According to rSCAN, RbNa3 (#225) (remark: doubtful: it includes the strain energy of another functional's geometry) has an energy of mixing from Rb and Na in the Im-3m structure of 46.90 meV/atom.